Calculated properties

formula & symmetry & system & method & remark & result \\
\hline
tetragonal (P42/nmc) Hf0.5Zr0.5O2 with Y on 6.25% of the cation sites and compensating vacancies on 1.56% of the O sites & - & clamped to the polar phase's (001) plane at +3% biaxial strain, in its own lowest orientation, one quasi-random Hf15Zr15Y2O63 cell & r2SCAN+rVV10 & this method missed its lab check; the tetragonal cell is distorted, and is tetragonal only on average & ⟨ε^S⟩, static relative permittivity 28.6; strain-clamped static relative permittivity normal to the film, fourfold axis perpendicular to the film normal 28.5; ε$_{min}$^S (static, smallest principal value) 17.8; ε$_2$^S (static, ε$_1$^S ≤ ε$_2$^S ≤ ε$_3$^S, principal values) 28.1; highest principal static k value at fixed strain 40.0 \\
IrSi & Pnma & free-standing 1.11 nm thick (100) film, 12 atomic layers, both faces Si-terminated and cut 1.00 Å above the next Ir layer, 300 K, current along [001] & PBEsol on rescaled r2SCAN geometries & not checked against measurements & ballistic electrical conductance per unit transverse length 7.69 G₀/nm; Sharvin conductance per unit area 0.539 ×10¹⁵ S/m²; ballistic conductance per area normalized to the bulk value 1.63; conductivity ratio σ/σ$_{bulk}$ assuming equal, constant relaxation times 1.62 \\
oxygen vacancy near the a-HfO$_2$/a-SiO$_2$ interface & - & 5.5 Å into the amorphous HfO2 from interface 1, total charge 0, reaction: the O vacancy + H2 → 2 H on its cations & RPBE + transition-state theory with a kT/h prefactor & one path at one site in one model; not checked against measurements & log10 of the backward rate constant in s⁻¹, including ZPE correction, at 125 °C -12.9; log10 of the backward rate constant in s⁻¹, including ZPE correction, at 400 °C -2.1 \\
isolated slab with 3 metal-atom layers built from bulk P21/c HfO$_2$ in the (111) orientation & - & 4 O removed per 49 Å² of each surface, with 2 F added in place of each & one-shot HSE06 on r2SCAN+rVV10 orbitals and geometries & not checked against measurements; the k-mesh can miss a band edge & average bulk-based EA of the two surfaces 4.73 eV \\
4H-SiC & - & interstitial B atom (B$_{i}$), μ$_{tot}$(q = 0) = 1 μB, μ$_{tot}$(q = -1) = 0 μB & r²SCAN & one charge is never the lowest (negative U); this method missed its lab check & (0/-1) thermodynamic transition level above the valence band edge 1.91 eV; (0/-1) thermodynamic transition level below the conduction band edge 0.69 eV \\
gaseous InHCl & - & name: chlorohydridoindium & ωB97X-D3(BJ) & - & interatomic distance d(In-H) 1.758 Å; interatomic distance d(In-Cl) 2.350 Å; Cl–In–H valence angle 115 ° \\
TiN(111) with 1 ML NH on the next N sites and adsorbed NF$_3$ & - & 1.08 intact molecules per nm² & r2SCAN+rVV10 & an idealized termination; at best metastable, as a reacted form is lower in r2SCAN+rVV10 & net atoms-in-molecules (Bader) charge on the adsorbate -0.02 e; Φ(with adsorbate) − Φ(without adsorbate) -0.10 eV \\
amorphous In-Zn mixed oxide with a molar In-to-Zn ratio of 1:3 & - & Zn atom (bonded to 4 O; 2.49 Å from the defect) at an O vacancy (charge +2; the missing O was bonded to 4 Zn; nearest metals Zn at 2.4 Å, Zn at 2.5 Å, Zn at 2.5 Å, Zn at 2.6 Å and Zn at 2.8 Å) & r²SCAN & such values missed their lab check; a learned potential made the glass & C_Q(⁶⁷Zn) 43.0 MHz; EFG asymmetry parameter η 0.42 \\
tBuNH2 adsorbed on Si(100)-(2×1), with one OH and one H on each dimer, and every OH on the same side of the row & - & 0.85 intact molecules per nm² & r2SCAN+rVV10 & not checked against measurements & E$_{slab}$+ads − E$_{slab}$ − E$_{ads}$,free -0.93 eV \\
Co & P6$_3$/mmc, hexagonal & cleavage on the (10-10) plane, bulk interplanar distance at the cut d = 1.42 Å & GGA-PBEsol & - & traction at a rigid opening displacement of 1.05 Å 27.0 GPa; traction at a rigid opening displacement of 1.4 Å 19.3 GPa; traction at a rigid opening displacement of 1.9 Å 10.8 GPa; traction at a rigid opening displacement of 2.6 Å 4.11 GPa; traction at a rigid opening displacement of 3.6 Å 0.65 GPa \\
a-InGaZnO$_4$ cooled at a rate of 270 × 10¹² K/s & - & O atom (neighbours Zn at 1.93 Å (which has 4 O), Zn at 2.02 Å (4 O), Zn at 2.02 Å (4 O), Zn at 2.18 Å (5 O); 2.42 Å from the defect) with the most spin in its sphere at interstitial H (charge 0; as H on metal; nearest metals Zn at 1.7 Å, Zn at 1.7 Å, Zn at 2.6 Å, Zn at 2.7 Å and Zn at 3.0 Å) & LAK on r2SCAN geometries & a learned potential made the glass; this form is never the stable one in HSE06 & spin-up minus spin-down s-electron count in the atomic PAW sphere 0.008 electrons; n$_p$↑ − n$_p$↓ within the atomic PAW sphere 0.220 electrons \\
gas-phase dissociation Se(NEtMe)(OH)⁺ → Se(NEtMe)⁺ + OH & - & - & ωB97M-V//ωB97X-D3(BJ) & not checked against measurements; the ion is at best metastable & ΔE of dissociation at 0 K 2.52 eV \\